When an O interstitial paired with an Al monovacancy in Al2 Lu1 [Fd-3m] is calculated with r2SCAN + defect scattering theory (remark: not checked against measurements), the residual resistivity per atomic percent in the dilute limit is 36.5 μΩ cm per at.%. We ran r2SCAN on a Ca atom occupying a Ga lattice site paired with a F interstitial in wurtzite gallium mononitride [P6_3mc] (charge -2, Cs symmetry, local vibrational mode: the 2nd highest of 8 found about its light atoms, mostly of atoms other than the defect's F) (remark: further local modes may be missing) and found that its fraction of the mode's kinetic energy on one N atom 2.40 Å from the defect F atom is 0.28, its fraction of the mode's kinetic energy on an N atom 2.33 Å from the defect's F (larger fraction of 2 such atoms) is 0.27, its fraction of the mode's kinetic energy on an N atom 2.33 Å from the defect's F (smaller fraction of 2 such atoms) is 0.26 and its fractional contribution of the defect's fluorine atom to the kinetic energy of the mode is 0.06. We ran DD-RSH-CAM on Rh on Al's site in zinc-blende AlP [F-43m] (remark: less sure for a partly filled d or f shell; a charge may not be stable) and found that its (2+/+) CTL above the VBM is 0.13 eV and its (2+/+) CTL below the CBM is 2.36 eV. We ran LAK on r2SCAN geometries on a Zn atom (bonded to 4 O; 2.93 Å from the defect) at interstitial H (charge -1; as a hydroxyl; nearest metals Zn at 2.5 Å, Zn at 2.5 Å, Zn at 2.8 Å, Zn at 2.9 Å and Ga at 3.0 Å) in amorphous gallium-zinc oxide (1:5 Ga:Zn) (remark: such values missed their lab check; a learned potential made the glass; metals trap two of the electrons, and in HSE06 such forms are almost never as stable as charge +1; includes a lasting rearrangement of the glass) and found that its ⁶⁷Zn C_Q is 12.5 MHz. When a C atom (bonded to 3 H and C; one of 2 alike) of intact adsorbed AlMe2(OiPr) on TaN(100) (cubic, clean, distorted) (θ = 0.65 nm⁻²) is calculated with r2SCAN ΔSCF on r2SCAN+rVV10 geometries (remark: not checked against measurements; the thin slab distorts; the surface is metastable, as it has a lower form; the slab is probably too thin, so it may be 0.4 eV off; the hole is probably overscreened in this small cell), the core-level C 1s binding-energy shift (relative to C bonded to 3 H and C in gaseous AlMe2(OiPr), after adding the adsorbate-free surface's work function) is -1.07 eV and the final-state (screening) part of the C 1s shift (relative to C bonded to 3 H and C in gaseous AlMe2(OiPr), after adding the adsorbate-free surface's work function) is -1.69 eV. When self-trapped holes (a peroxide at charge +2) in amorphous In-Ga-Zn oxide (In:Ga:Zn = 2:3:1) (on atoms within a few Å of an O site at the VBM, initially bonded to Ga (1.86 Å), Zn (1.88 Å) and In (2.06 Å)) is calculated with HSE06 (relaxed in HSE06) (remark: a learned potential made the glass; not checked against measurements, and a related check on crystals missed; one site in one model), the (2+/0) CTL below the CBM is 1.72 eV and the (2+/0) CTL above the VBM is 0.93 eV. When the band of the Mo-F stretch of F bonded to Mo and W (mixed with the W-F stretch of F bonded to Mo and W; 2 modes per cell) at the reacting site after the step MoF6 → MoF5* + F* on clean W(110) (simulation cell of 1.1 nm²) is calculated with r2SCAN+rVV10 (remark: the product may have lower forms), the mean internuclear distance r of the bonds taking part in the stretch is 2.050 angstrom, the axial component of the bond's Cartesian interatomic force constant is 9.2 eV/Å² and the proportion of the band due to the named motion is 51 %. We ran r2SCAN+rVV10//rev-vdW-DF2 on the reaction AlH(CH3)2* → AlH(CH3)* + CH3* on Al/Sc-terminated Al3Sc(111) precovered with 2.5 Me-amd per nm² (2.03 nm² cell, Me-amd: N,N'-dimethylacetamidinate) (remark: the same calculation in rev-vdW-DF2 missed its lab check on clean surfaces' barriers; the barrier may be too high, as the path starts above the reactants' lowest state; the surface itself rearranges; the layer rearranges into a higher form than its reference, and a lower one may exist) and found that its reaction barrier measured from the adsorbed reactant is 1.12 eV, its reverse activation energy relative to the separately adsorbed products is 0.84 eV and its energy of the activated complex relative to the reactant in the gas phase is -0.78 eV. We ran HSE06 on r2SCAN geometries on a Ga atom (bonded to 4 O; 2.37 Å from the defect) at interstitial H (charge -1; as a hydroxyl; nearest metals Ga at 2.4 Å, Ga at 2.5 Å, Ga at 2.6 Å, Ga at 3.0 Å and In at 3.1 Å) in amorphous In-Ga-Zn oxide (In:Ga:Zn = 1:4:1) (remark: such values missed their lab check; a learned potential made the glass; metals trap two of the electrons, and in HSE06 such forms are almost never as stable as charge +1) and found that its ⁷¹Ga C_Q is 9.3 MHz. When the recoil ejection of AlF from the surface of α-Al2O3(0001), clean to start with, with oxygen replaced by 2 fluorine atoms at 10.2 per nm² (outward-normal kick to the whole AlF group incl. shared ligands, 1 Al-O, 3 Al-F and 1 F-Al bonds to the surface, Al 2.74 Å below the highest atom, 1.37 nm² cell, 0 K) is calculated with r2SCAN (remark: on a coarse k-mesh that may miss the band edges), the calculated band-gap energy of the slab before the impulse is applied is 5.37 eV. We ran r2SCAN+rVV10 on rescaled r2SCAN geometries on interstitial O in Ti3SiC2 [P63/mmc] (most stable site, O taken from H2O with release of H2) (remark: not checked against measurements; the lowest interstitial has a host atom off its site, which may take a high barrier to reach) and found that its solution energy E_sol excluding zero-point energy is -0.34 eV and its solution energy including r2SCAN zero-point energy is -0.56 eV. When the reaction Zr(MeCp)(CH3)* → Zr(CH3)* + (MeCp)* on Al-terminated D023-ZrAl3(110) is calculated with r2SCAN+rVV10//rev-vdW-DF2 (remark: the same calculation in rev-vdW-DF2 missed its lab check), the reaction barrier measured from the adsorbed reactant is 2.63 eV. We ran r2SCAN on P substituting for As at the As-core Lomer edge dislocation in gallium monoarsenide (GaAs) [F-43m] (Burgers vector 1/2⟨110⟩, line along ⟨110⟩, glide plane (001), core structure: 5/7 ring, one defect per 16.0 Å of line) (remark: this method missed its lab check in Si; the crystal between the cell's cores is strongly sheared) and found that its defect–dislocation binding energy at EF = EV + 0.24 eV, positive for attraction is 0.30 eV and its defect–dislocation binding energy at EF = EV + 0.37 eV, positive for attraction is 0.30 eV. When the reaction Al* + 3 F* + THF(g) → Al vacancy + AlF3(THF)(g) at a top Al atom (originally bonded to 6 F) on α-AlF3(01-12) at its sixfold site (1.92 nm² cell) is calculated with r2SCAN+rVV10 (remark: not checked against measurements), the ΔE_rxn per atom removed (overall reaction) is 3.95 eV. We ran transition-state theory with Eckart tunneling on PBE0-D3(BJ)//ωB97X-D3(BJ) on the abstraction reaction Ga(CH3)3 + O → Ga(CH2)(CH3)2 + OH in the gas phase (remark: in ωB97M-V at 300 °C it's limited by collisions, so only an upper bound; overstated, as the saddle lies below the reactants; the pair may be trapped as a complex) and found that its log10 rate constant (cm3 molecule-1 s-1, 100 °C, high-P limit) is -9.2, its log10 rate constant (cm3 molecule-1 s-1, 200 °C, high-P limit) is -9.2, its log10 rate constant (cm3 molecule-1 s-1, 300 °C, high-P limit) is -9.1 and its log10 rate constant (cm3 molecule-1 s-1, 400 °C, high-P limit) is -9.1. When magnesium diffusing along a symmetric Σ3 (112)[1-10] tilt boundary in FCC rhodium is calculated with r2SCAN (remark: this method missed its lab check), the Mg_Rh–V_Rh pair migration barrier along [1-10] is 1.36 eV, the Mg_Rh–V_Rh pair migration barrier along [11-1] is 1.49 eV, the magnesium interstitial or interstitialcy migration barrier in the [1-10] direction is 0.68 eV and the magnesium interstitial or interstitialcy migration barrier in the [11-1] direction is 0.68 eV.